Computed values

Within MS0, trigonal KLiBe2Sb2 (P-3m1, trigonal) is found to have a mh* (harmonic average over directions) of 0.310 m_0. tetragonal Zn5S2Te3 (I-4m2, tetragonal) was studied in PBEsol, where its Debye temperature from elastic constants equals 258.5 K. cubic TaRuRhGa (F-43m, cubic) (on the lattice of ZrRuRhGa) was studied in PBEsol (remark: without LO-TO splitting), where its ω_max(Γ) equals 172 cm-1. orthorhombic Ir2PtCu2Al3 (Cmm2, orthorhombic) was studied in PBEsol, where its Debye temperature from elastic constants equals 327.7 K. tetragonal CrLi8 (I4/mmm, tetragonal) was studied in PBEsol+DMFT, where its calculated electronic band gap equals 0.00 eV. trigonal LaCu2InO4 (P-3m1, trigonal) (-1.5% biaxial strain in the (0001) plane) was studied in r2SCAN, where its calculated electronic band gap equals 0.75 eV. Within PBEsol, tetragonal PtPd2 (I4/mmm, tetragonal) is found to have an incompressibility of 232 GPa. Within r2SCAN, orthorhombic Ti4ZnPt (Cmmm, orthorhombic) is found to have a mean density of states in a window of roughly ±0.4 eV centred on EF of 0.772 states/eV per atom, a maximum phonon frequency at Γ (simulation cell) of 316.8 cm-1 and a mixing energy relative to Ti2Pt and Ti2Zn in the I4/mmm structure of 3.226 meV/atom.